{"formula": "B1 GeC(001)", "case": "slab thickness = 10.9 Å", "xc": "revPBE", "remark": "doubtful: it includes the strain energy of another functional's geometry", "surface energy [J/m2]": 0.43}
{"formula": "Ge4Se3S", "sg": "Pm", "xc": "PET-OMAD-S (machine-learned potential)", "remark": "doubtful: it includes the strain energy of another functional's geometry", "energy of formation [eV/atom]": -0.24}
{"formula": "orthorhombic Zn5S3SeTe(100)", "sg": "#44", "case": "slab thickness = 7.9 Å", "xc": "DFT-PBEsol", "ionization energy [eV]": 5.16}
{"formula": "tetragonal Zn4TeSeS2", "sg": "#111", "xc": "SCAN", "hole mass (harmonic mean over directions) [m_e]": 0.297}
{"formula": "monoclinic Mg2CdZn2CuO6", "sg": "#8", "xc": "DFT-PBE", "net moment [μB/atom]": 0.08}
{"formula": "rhombohedral CuZn(10-10)", "sg": "#166", "case": "slab thickness = 3.8 Å", "xc": "DFT-PBEsol", "remark": "doubtful", "density of states within about 0.2 eV of the Fermi level [states/eV per atom]": 0.413}
{"formula": "rhombohedral RuCuAl4", "sg": "#166", "case": "Ge atom occupying an Al lattice site (GeAl) (next to 1 Cu and 3 Ru), 1/16 substitution", "xc": "DFT-PBEsol", "remark": "doubtful: the average over energy may be far from the value at the Fermi level itself, and can even change the other way", "density of states within about 0.4 eV of the Fermi level [states/eV per atom]": 0.379}
{"formula": "trigonal TiTaN2(10-10)", "sg": "#164", "case": "slab thickness = 7.6 Å", "xc": "r2SCAN+SOC", "remark": "doubtful: it includes the strain energy of another functional's geometry", "surface energy [J/m2]": 2.05}